{"compound": "CaCu2O4", "space_group": "I41/a", "system": "(110) surface, ending in half a plane of Ca over O, from the bulk band edges", "method": "DFT (r2SCAN)", "CBM depth below vacuum [eV]": 4.98}
{"compound": "Ag2GaBSe4", "space_group": "I-4", "system": "(102) surface, ending in Se over Ag2GaBSe, from the bulk band edges", "method": "hybrid DFT (HSE06)", "CBM depth below vacuum [eV]": 4.10}
{"compound": "hexagonal RbCd(CO3)F", "space_group": "No. 187", "system": "(0001) facet, top layer RbF, then CdCO3, from the bulk band edges", "method": "hybrid DFT (HSE06)", "CBM depth below vacuum [eV]": 1.54}
{"compound": "trirutile ZnTa2O6", "system": "(1 1 0) facet, top layer 2 O, then O, from the bulk band edges", "method": "DFT (r2SCAN)", "CBM depth below vacuum [eV]": 4.19}
{"compound": "dehydrated dioptase (CuSiO3)", "system": "(10-11) facet, top layer Cu, then 2 O, from the bulk band edges", "method": "hybrid DFT (HSE06)", "CBM depth below vacuum [eV]": 3.31}
{"compound": "rhombohedral Ba4HfRu3O12", "space_group": "No. 166", "system": "(10-11) facet, top layer Ba, then O, from the bulk band edges", "method": "DFT (r2SCAN)", "CBM depth below vacuum [eV]": 2.89}
{"compound": "monoclinic Ge2TeS", "space_group": "No. 11", "system": "(1 0 -1) facet, top layer Te, then Ge, from the bulk band edges", "method": "DFT (r2SCAN)", "CBM depth below vacuum [eV]": 4.00}
{"compound": "tetragonal Ag2MgSiS4", "space_group": "No. 82", "system": "(1 1 2) facet, top layer S, then Ag2MgSi, from the bulk band edges", "method": "DFT (r2SCAN)", "CBM depth below vacuum [eV]": 4.72}
{"compound": "orthorhombic Mg3Sn2O7", "space_group": "No. 36", "system": "(1 1 0) facet, top layer O, then Sn, O and MgO, from the bulk band edges", "method": "DFT (r2SCAN)", "CBM depth below vacuum [eV]": 3.96}
{"compound": "half-Heusler HfRhSb", "space_group": "No. 216", "system": "(1 1 0) facet, top layer HfRhSb, then HfRhSb, from the bulk band edges", "method": "DFT (r2SCAN)", "CBM depth below vacuum [eV]": 3.02}
{"compound": "antiperovskite Ca3PbO", "space_group": "Pm-3m", "system": "(111) surface, ending in half a plane of O over Ca3Pb, from the bulk band edges", "method": "DFT (r2SCAN)", "CBM depth below vacuum [eV]": 3.25}
{"compound": "orthorhombic Sc3SbO7", "space_group": "No. 20", "system": "(1 1 0) facet, top layer half a plane of O, then O, O, 2 Sc, 2 Sc, O, O, 2 O and 2 O, from the bulk band edges", "method": "DFT (r2SCAN)", "CBM depth below vacuum [eV]": 3.04}
{"compound": "Na3OCl", "space_group": "Pm-3m", "system": "(210) surface, ending in half a plane of NaCl over Na2O, from the bulk band edges", "method": "hybrid DFT (HSE06)", "CBM depth below vacuum [eV]": 1.49}
{"compound": "rhombohedral Ti2FeNiSb2", "space_group": "No. 160", "system": "(01-12) facet, top layer 2 Ti, then FeNi, from the bulk band edges", "method": "DFT (r2SCAN)", "CBM depth below vacuum [eV]": 2.81}
{"compound": "triclinic Ti2O(PO4)2", "space_group": "No. 2", "system": "(1 0 0) facet, top layer O, then O, from the bulk band edges", "method": "DFT (r2SCAN)", "CBM depth below vacuum [eV]": 5.61}
{"compound": "kesterite Cu2BeSnSe4", "system": "(1 1 0) facet, top layer half a plane of Se, then CuBe, from the bulk band edges", "method": "hybrid DFT (HSE06)", "CBM depth below vacuum [eV]": 4.97}
{"compound": "monoclinic BaLaAlTe4", "space_group": "No. 11", "system": "(0 1 1) facet, top layer Te, then Ba, Te and Te, from the bulk band edges", "method": "hybrid DFT (HSE06)", "CBM depth below vacuum [eV]": 3.29}
{"compound": "tetragonal Ca3Ga2O6", "space_group": "No. 139", "system": "(1 0 1) facet, top layer GaO, then O, from the bulk band edges", "method": "DFT (r2SCAN)", "CBM depth below vacuum [eV]": 2.86}
{"compound": "orthorhombic MnCrO4", "space_group": "No. 63", "system": "(1 1 2) facet, top layer O, then O, O and CrO, from the bulk band edges", "method": "r²SCAN+U", "CBM depth below vacuum [eV]": 5.80}
{"compound": "BiTe2Br4", "space_group": "P-1", "system": "(-111) surface, ending in Br over Br and Br, from the bulk band edges", "method": "r²SCAN+rVV10", "CBM depth below vacuum [eV]": 5.65}
{"compound": "tetragonal AgCuInGaTe4", "space_group": "No. 82", "system": "(1 0 1) facet, top layer Te, then Ga, from the bulk band edges", "method": "hybrid DFT (HSE06)", "CBM depth below vacuum [eV]": 4.24}
{"compound": "cubic GeSi7", "space_group": "No. 215", "system": "(1 1 0) facet, top layer GeSi3, then 4 Si, from the bulk band edges", "method": "DFT (r2SCAN)", "CBM depth below vacuum [eV]": 4.62}
{"compound": "tetragonal Ge", "space_group": "No. 96", "system": "(0 0 1) facet, top layer Ge, then Ge, from the bulk band edges", "method": "hybrid DFT (HSE06)", "CBM depth below vacuum [eV]": 4.35, "experimental value": "Ge (diamond structure, Fd-3m): electron affinity = 4 eV (298 K)"}
{"compound": "Bi4Sb2S9", "space_group": "C2/c", "system": "(11-1) surface, ending in half a plane of Bi2S2 over S, from the bulk band edges", "method": "hybrid DFT (HSE06)", "CBM depth below vacuum [eV]": 3.59}
{"compound": "tetragonal BaTiO3", "system": "(1 0 0) facet, top layer half a plane of TiO2, then BaO, from the bulk band edges", "method": "hybrid DFT (HSE06)", "CBM depth below vacuum [eV]": 3.21, "experimental value": "BaTiO3 (P4mm): electron affinity = 3.82 eV"}
{"compound": "monoclinic Sr2Co(BO3)2", "space_group": "No. 12", "system": "(1 1 -2) facet, top layer O, then O and Sr, from the bulk band edges", "method": "hybrid DFT (HSE06)", "CBM depth below vacuum [eV]": 0.97}
{"compound": "monoclinic BaSnSiSe4", "space_group": "No. 11", "system": "(1 0 -1) facet, top layer Sn, then Se, from the bulk band edges", "method": "r²SCAN+rVV10", "CBM depth below vacuum [eV]": 2.83}
{"compound": "orthorhombic Cd4Te3S", "space_group": "No. 25", "system": "(0 1 0) facet, top layer CdTe, then CdTe and CdTe, from the bulk band edges", "method": "r²SCAN+rVV10", "CBM depth below vacuum [eV]": 4.55}
{"compound": "Na2Ni(SeO4)2·2H2O", "space_group": "P-1", "system": "(01-2) surface, ending in H over H, 2 O and Na, from the bulk band edges", "method": "r²SCAN+U", "CBM depth below vacuum [eV]": 3.11}
{"compound": "AgGaTeSe", "space_group": "Cc", "system": "(110) surface, ending in Se over Ga, from the bulk band edges", "method": "hybrid DFT (HSE06)", "CBM depth below vacuum [eV]": 4.54}
{"compound": "CsLiBaP2O7", "space_group": "P21/c", "system": "(001) surface, ending in Cs over O, from the bulk band edges", "method": "hybrid DFT (HSE06)", "CBM depth below vacuum [eV]": -0.36}
{"compound": "cubic Ba2TaMoO6", "space_group": "No. 225", "system": "(1 0 0) facet, top layer TaMoO4, then Ba2O2, from the bulk band edges", "method": "hybrid DFT (HSE06)", "CBM depth below vacuum [eV]": 2.56}